DFT results

Formula  Space group  Case  Method  Remark  Formation energy referenced to Ni substituting for Si [eV]
CoSi2  Fm-3m, No. 225  Ni on Co's site near Co on Si's site  RPBE  not checked against measurements  0.04